Simulation summary

Calculations on a neutral Ru vacancy in La2RuSi (R3m) (28-atom cell, from the pure elements) with r²SCAN+SOC (remark: doubtful: it includes the strain energy of another functional's geometry) yield a formation energy of 1.76 eV. With r²SCAN, we obtain for the neutral gallium self-interstitial in AuGa5Te8 (#5) (56-atom cell, from the pure elements) (remark: doubtful) a formation energy of 1.45 eV. Calculations on a neutral La interstitial in La2Zn5Sn (P21/m) (32-atom cell, from the pure elements) with vdW-DF2 (remark: doubtful: it includes the strain energy of another functional's geometry) yield a formation energy of 2.15 eV. Calculations on a neutral Sb-on-As antisite (Sb$_{\mathrm{As}}$) (site 3 of 3) in Al$_6$As$_5$Sb (R3) (48-atom supercell, referenced to the pure elements) with r²SCAN yield a formation energy of 0.96 eV. Calculations on a neutral In-on-Ga antisite (In$_{\mathrm{Ga}}$) in GaIn$_2$NaF$_6$ (Fm-3m) (40-atom supercell, referenced to the pure elements) with PET-OMat-S (machine-learned potential) yield a formation energy of 0.73 eV. Calculations on a neutral Cu-on-Ti antisite (Cu$_{\mathrm{Ti}}$) in L21 InCu$_2$Ti (32-atom supercell, referenced to the pure elements) with GGA-PBEsol yield a formation energy of 1.09 eV. Calculations on a neutral missing Ga atom (v$_{\mathrm{Ga}}$) (6-fold site) in Ga$_6$Fe$_6$Mn (Immm) (26-atom supercell, referenced to the pure elements) with GGA-PBEsol yield a formation energy of 2.34 eV. With MS-B86bl, we obtain for a neutral missing Mg atom (v$_{\mathrm{Mg}}$) in Co$_3$CrMg$_2$S$_8$ (R-3m) (28-atom supercell, referenced to the pure elements) (remark: not the ground state; doubtful: it includes the strain energy of another functional's geometry) a formation energy of 3.93 eV. With BEEF-vdW, we obtain for a neutral missing Zr atom (v$_{\mathrm{Zr}}$) (15-fold site) in FeZr$_{10}$Sb$_5$ (C2) (32-atom supercell, referenced to the pure elements) (remark: doubtful: it includes the strain energy of another functional's geometry) a formation energy of 2.23 eV. Calculations on a neutral missing La atom (v$_{\mathrm{La}}$) in La$_2$TeH$_4$ (R-3m) (49-atom supercell, referenced to the pure elements) with r²SCAN yield a formation energy of 9.18 eV. With HSE, we obtain for a neutral Ge-on-Se antisite (site 3 of 5) in SnGe5SSe5 (Pm) (24-atom cell, from the pure elements) (remark: doubtful: it includes the strain energy of another functional's geometry) a formation energy of 1.84 eV. Calculations on a neutral missing In atom (v$_{\mathrm{In}}$) in SnInZr (Cmcm) (36-atom supercell, referenced to the pure elements) with HSE (remark: doubtful: it includes the strain energy of another functional's geometry) yield a formation energy of 1.26 eV. Calculations on a neutral missing S atom (v$_{\mathrm{S}}$) (6-fold site) in Sb$_2$STe$_2$ (Cm) (30-atom supercell, referenced to the pure elements) with PET-OMAD-S+D3(BJ) (machine-learned potential) yield a formation energy of 1.76 eV. Calculations on a neutral missing In atom (v$_{\mathrm{In}}$) in a sheet of InSiTe$_3$ (30-atom supercell, referenced to the pure elements) with r²SCAN+D3(BJ) (remark: doubtful: it includes the strain energy of another functional's geometry) yield a formation energy of 3.41 eV. Calculations on neutral interstitial Ir (Ir$_{\mathrm{i}}$) in GaIr$_2$Ca$_3$ (R-3c) (24-atom supercell, referenced to the pure elements) with PET-OMAD-S (machine-learned potential) yield a formation energy of 0.04 eV. With HSE, we obtain for a neutral Rh vacancy in a sheet of RhTeCl (36-atom cell, from the pure elements) a formation energy of 2.55 eV. Calculations on a neutral Al-on-As antisite (Al$_{\mathrm{As}}$) (site 3 of 7) in AlGa$_7$As$_7$Sb (R3m) (48-atom supercell, referenced to the pure elements) with r²SCAN+D4 (remark: doubtful: it includes the strain energy of another functional's geometry) yield a formation energy of 3.69 eV. Calculations on a neutral Ir-on-Ge antisite (Ir$_{\mathrm{Ge}}$) in half-Heusler IrNbGe (48-atom supercell, referenced to the pure elements) with GAM yield a formation energy of 3.73 eV. Calculations on neutral interstitial Ca (Ca$_{\mathrm{i}}$) in Zn$_2$Ag$_5$Ca$_2$ (P4/mmm) (36-atom supercell, referenced to the pure elements) with HSE (remark: doubtful: it includes the strain energy of another functional's geometry) yield a formation energy of 1.91 eV. Calculations on a neutral Si vacancy in MgTl2SiTe4 (I-42m) (32-atom cell, from the pure elements) with PET-OMAD-S (machine-learned potential) yield a formation energy of 2.31 eV. With PET-OMat-S (machine-learned potential), we obtain for a neutral missing Al atom (v$_{\mathrm{Al}}$) (6-fold site) in Al$_5$GaSrBa$_4$ (P-6m2) (33-atom supercell, referenced to the pure elements) a formation energy of 1.48 eV. Calculations on a neutral S-on-W antisite (S$_{\mathrm{W}}$) (site 2 of 3) in MoW$_3$S$_2$Te$_6$ (Pmm2) (48-atom supercell, referenced to the pure elements) with optB88-vdW (remark: doubtful: it includes the strain energy of another functional's geometry) yield a formation energy of 3.50 eV. With DFT-LDA, we obtain for neutral O in an interstitial position (O$_{\mathrm{i}}$) in GaBa (R-3m) (Ba-rich case, periodic cell with 28 atoms) (remark: doubtful: it includes the strain energy of another functional's geometry) a formation energy of -3.84 eV. With r²SCAN, we obtain for a neutral missing Au atom (v$_{\mathrm{Au}}$) in Cu$_3$Au (Pmmm) (Au-rich case, periodic cell with 32 atoms) a formation energy of 1.20 eV.